Computed values

compound; space group; functional; remark; net spin moment [μ_B/atom]
PbLiBr3; #161; r²SCAN+rVV10; -; 0.00
Fe3Y4O12; #5; r²SCAN+U; -; 0.11
SnCa3N; #221; DFT (PBE); -; 0.00
Au3I5; #87; r²SCAN+D4; -; 0.00
Re2FeO8; #12; r²SCAN+U; the magnetic order is undecided; 0.36
PCl6Br3; #1; r²SCAN+D4; -; 0.00
Ga2SrP2; #194; DFT (r2SCAN); -; 0.00
BaK2Te2; #164; DFT (r2SCAN); -; 0.00
CoSi2; #142; DFT (r2SCAN); -; 0.00
Mn3AsTe2; #166; DFT (r2SCAN); -; 0.67
PbSr2BaF8; #139; r²SCAN0; -; 0.00
Ni2Co3Y; #65; DFT (r2SCAN); -; 0.92
Nb2CaBa3O9; #164; DFT (r2SCAN); -; 0.00
BiSCl; #62; DFT (r2SCAN); -; 0.00
Ru2P; #62; DFT (PBE); -; 0.00
InPt2YLa; #136; DFT (r2SCAN); -; 0.00